Simulation summary

Calculations on BiGaO3 in Cm, No. 8 with SevenNet-0+D3(BJ) (machine-learned potential) yield a volume of 13.2 Å³ per atom.
Calculations on CaAgZnSi2 in I-4m2, No. 119 with HSEsol yield a volume of 18.1 Å³ per atom.
Calculations on YScIn2N4 in P4mm, No. 99 (-1% strain applied along the [001] axis) with PET-OMAD-S (machine-learned potential) yield a volume of 12.7 Å³ per atom.
With r²SCAN, we obtain for KTaF6 in Fm-3m a volume of 23.6 Å³ per atom.